r²SCAN+rVV10 run on GdSbBr6 (C2) finished: magnetic moment = 0.88 μB per atom
r²SCAN+rVV10 run on CoVSe2 (P-4m2) finished: magnetic moment = 0.00 μB per atom
r²SCAN+U run on CuCoF6 (P-1, no. 2) finished: magnetic moment = 0.25 μB per atom
r²SCAN+U run on Fe2GeO4 (I41/a) finished: magnetic moment = 0.00 μB per atom
r2SCAN meta-GGA run on Ba2La2Co4O11 (Pmmm, no. 47) finished: magnetic moment = 0.00 μB per atom
r²SCAN+U run on Mn3O(PO4)3 (P21/m, no. 11) finished: magnetic moment = 0.53 μB per atom
r²SCAN+U run on FeSbO2F2 (C2/c) finished: magnetic moment = 0.00 μB per atom
r2SCAN meta-GGA run on VAs (Cmcm, no. 63) finished: magnetic moment = 0.00 μB per atom
r2SCAN meta-GGA run on delafossite AgNiO2 (R-3m, no. 166) finished: magnetic moment = 0.25 μB per atom
r2SCAN meta-GGA run on V2S3 (P21/m, no. 11) finished: magnetic moment = 0.00 μB per atom
r2SCAN meta-GGA run on BaLa4Cu4FeO13 (P4/m, no. 83) finished: magnetic moment = 0.00 μB per atom
r²SCAN+U run on Sr3NiRhO6 (R-3c, no. 167) finished: magnetic moment = 0.09 μB per atom
r2SCAN meta-GGA run on Cu2ScO4 (I41/a, no. 88) finished: magnetic moment = 0.00 μB per atom
r²SCAN+U+rVV10 run on CrICl2 (C2/m, no. 12) finished: magnetic moment = 0.00 μB per atom
r²SCAN+U+rVV10 run on Mn3FeO8 (R-3m, no. 166) finished: magnetic moment = 0.92 μB per atom
r2SCAN meta-GGA run on ZnFeSnO4 (Imma, no. 74) finished: magnetic moment = 0.00 μB per atom
r2SCAN meta-GGA run on Fe2VSi (Fm-3m, no. 225) finished: magnetic moment = 0.00 μB per atom
r2SCAN meta-GGA run on Ca3Ni2O7 (Cmc21) finished: magnetic moment = 0.00 μB per atom
r²SCAN+U run on hexagonal CoO finished: magnetic moment = 0.00 μB per atom
r²SCAN+U run on Sc2VO5 (P1, no. 1) finished: magnetic moment = 0.12 μB per atom
r²SCAN+U run on VMo2O6 (P42/mnm, no. 136) finished: magnetic moment = 0.56 μB per atom
r2SCAN meta-GGA run on MnP-type CoAs finished: magnetic moment = 0.17 μB per atom
r²SCAN+rVV10 run on Cu2PuBr8 (C2/m) finished: magnetic moment = 0.36 μB per atom
r²SCAN+U run on Ba4Mo3O10 (C2/m, no. 12) finished: magnetic moment = 0.00 μB per atom